| Crystal | Symmetry | System | Method | Remark | Result |
|---|---|---|---|---|---|
| monoclinic Cd1 I4 V1 | C2/m, no. 12 | 2D sheet, 1L | rVV10 | - | cleavage energy 0.28 J m⁻² |
| monoclinic C1 Ge6 Si1 | Cm, no. 8 | (010) slab, 7.5 Å slab | DFT-r2SCAN | - | E_surf 0.86 J m⁻² |
| rhombohedral Ge1 N1 Ti2 | R-3m, no. 166 | (11-20) slab, 6.0 Å slab | DFT (LDA) | - | electron work function 3.71 eV |
| tetragonal Al5 Co1 Ru4 | P4/mmm, no. 123 | - | r2SCAN+rVV10 | - | density of states within about 0.2 eV of the Fermi energy 0.672 states/eV per atom |
| In1 Ta3 | - | thin film exposing the (110) face, about 7 Å thick, with cadmium in place of the outermost indium | DFT-HSE06 | - | density of states within about 0.2 eV of the Fermi energy 0.675 states/eV per atom |
| Ni3MoAl2B4 | Cm | - | SevenNet-l3i5 (machine-learned potential) | doubtful: it relaxed to a cell whose proportions differ from the given one's by over 8% | formation energy from the elements -0.29 eV/atom |
| monoclinic Al2 Cu4 Sr3 | C2/m, no. 12 | (110) slab, 12.0 Å slab | DFT-HSE06 | - | density of states within about 0.2 eV of the Fermi energy 0.495 states/eV per atom |
| delafossite CuGaO2 | - | Nb substitutional on Ga, doped with 14.3% niobium | DFT-HSE06 | doubtful: differences from other cells or methods may come from unequal k-meshes, smearings or other settings | maximum site-projected spin moment 1.142 μB |
| In5Al3As4Sb4 | R3m | neutral O interstitial, 48-atom cell, from the pure elements | DFT-PBEsol | - | defect formation enthalpy ΔH_f -1.03 eV |
| BaMg2PtAu | I4mm | - | DFT-r2SCAN | - | lattice parameter along the a axis 4.410 Å; lattice constant c 12.29 Å; calculated density 8.033 g/cc; average nearest-neighbour interatomic distance 2.861 Å; shortest interatomic distance 2.691 Å |
| hexagonal Au3 Ba1 Pt2 | P6/mmm, no. 191 | - | SG4 | doubtful | density of states within about 0.4 eV of the Fermi energy 0.404 states/eV per atom |
| monoclinic As4 B5 Ga3 N4 | Cm, no. 8 | neutral antisite Ga on the As sublattice (site 3 of 4), periodic cell with 32 atoms | rMS-RPBEl | - | density of states within about 0.4 eV of the Fermi energy 0.093 states/eV per atom |
| monoclinic ordered Ga0.75Al0.125In0.125As0.75Sb0.25 | Pm, no. 6 | - | DFT-r2SCAN | - | median of the optical transition energies 3.941 eV; mixing enthalpy with respect to R3m Ga3AlAs3Sb and R3m Ga3InAs3Sb -1.806 meV per atom |
| rhombohedral Al1 Bi1 F6 | R-3, no. 148 | Ge substitutional on Bi, on 1 of 4 sublattice sites | r2SCAN+rVV10 | - | substitutional energy 2.23 eV |
| monoclinic Cu1 Rh1 Se4 | P2/m, no. 10 | (100) slab, 14.4 Å slab | DFT-r2SCAN | - | average nearest-neighbour interatomic distance 2.403 Å; film thickness measured between the outermost atomic centers 13.08 Å; shortest interatomic distance 2.359 Å |
| tetragonal ordered Cd0.25Zn0.75Se | P-4m2, no. 115 | P substitutional on Se (next to 4 Zn), on 1 of 16 sublattice sites | vdW-DF2 | doubtful: it includes the strain energy of another functional's geometry | substitutional energy 1.65 eV |